First-principles data

compound	symmetry	case	method	remark	result
Ba2Ca3Ag2	No. 12	(110) facet, slab thickness = 12.6 Å	DFT (PBEsol)	-	DOS within ~0.2 eV of EF 0.944 states/eV per atom
Mg4ZrAg5	No. 123	(101) facet, slab thickness = 12.4 Å	HSE12s	doubtful	DOS within ~0.2 eV of EF 0.401 states/eV per atom
CoPt2Ni	No. 139	(100) facet, slab thickness = 7.5 Å	r2SCAN+rVV10	-	DOS within ~0.2 eV of EF 0.938 states/eV per atom; spin polarization around the Fermi energy -58.13 %; highest spin moment of any atom 2.300 μ_B
CrFe2Al	No. 123	-	DFT-LDA	-	DOS within ~0.2 eV of EF 1.203 states/eV per atom; Fermi-surface average of vF 1.876 10⁵ m/s; highest spin moment of any atom 0.000 μ_B
TiNb3C2As2	No. 156	(11-20) facet, slab thickness = 4.9 Å	r2SCAN+rVV10	-	DOS within ~0.2 eV of EF 0.478 states/eV per atom
Ca2Mg2Cu	No. 166	(11-20) facet, slab thickness = 10.4 Å	DFT (PBEsol)	-	DOS within ~0.2 eV of EF 0.803 states/eV per atom
FeCoNi3	R3m	(11-20) surface, 8.6 Å film	r2SCAN meta-GGA	-	DOS within ~0.2 eV of EF 0.932 states/eV per atom; spin polarization around the Fermi energy -69.82 %; highest spin moment of any atom 3.245 μ_B
Nb3Ru	-	(010) film, around 9 Å thick, {110} surface in the parent cubic setting, substitutional V on the outermost Nb sites	HSE06 hybrid DFT	doubtful	DOS within ~0.2 eV of EF 0.739 states/eV per atom
Hf4CN3	No. 164	(10-10) facet, slab thickness = 13.6 Å	HSE06 hybrid DFT	-	DOS within ~0.2 eV of EF 0.197 states/eV per atom
LiSrZnF6	No. 149	(11-20) facet, slab thickness = 7.7 Å	r2SCAN meta-GGA	-	DOS within ~0.2 eV of EF 0.837 states/eV per atom
LaAuN	P4/nmm	(100) surface, 7.3 Å film	r2SCAN meta-GGA	-	DOS within ~0.2 eV of EF 0.216 states/eV per atom
Ir	-	(0001) film, ca. 13 Å thick	HISS+SOC	-	DOS within ~0.2 eV of EF 0.738 states/eV per atom
RhPd2Cu5	I4/mmm	(100) surface, 5.7 Å film	r2SCAN meta-GGA	-	DOS within ~0.2 eV of EF 0.897 states/eV per atom
Au2Al	-	(110) film, ca. 10 Å thick	DFT-LDA	-	DOS within ~0.2 eV of EF 0.251 states/eV per atom
CaCuO2	Cmcm	-	DFT (PBEsol)	-	DOS within ~0.2 eV of EF 0.172 states/eV per atom
NbAu2	P6/mmm	(10-10) surface, 16.0 Å film	r2SCAN meta-GGA	-	DOS within ~0.2 eV of EF 0.645 states/eV per atom
Mg2Ti4CN	P-3m1	(11-20) surface, 4.6 Å film	r2SCAN meta-GGA	-	DOS within ~0.2 eV of EF 0.892 states/eV per atom
ScZrNi2	No. 225	(110) facet, slab thickness = 8.9 Å	optB86b-vdW	-	DOS within ~0.2 eV of EF 0.932 states/eV per atom
Ta5Nb4Pt	-	(110) film, ≈9-Å-thick layer, film plane {110} in the underlying cubic frame	BEEF-vdW	-	DOS within ~0.2 eV of EF 1.053 states/eV per atom
CuNb2Se6	C2/m	-	r2SCAN+D3(BJ)-ATM	-	DOS within ~0.2 eV of EF 0.379 states/eV per atom
V2Rh3	No. 71	(001) facet, slab thickness = 13.7 Å	r2SCAN meta-GGA	-	DOS within ~0.2 eV of EF 1.026 states/eV per atom
Hf2Pd3In	No. 164	(10-10) facet, slab thickness = 12.0 Å	r2SCAN meta-GGA	-	DOS within ~0.2 eV of EF 0.607 states/eV per atom
LaAgCu	C2/m	(110) surface, 7.7 Å film	HSEsol	-	DOS within ~0.2 eV of EF 0.583 states/eV per atom
Ag2Cu3	R-3m	-	r2SCAN meta-GGA	-	DOS within ~0.2 eV of EF 0.277 states/eV per atom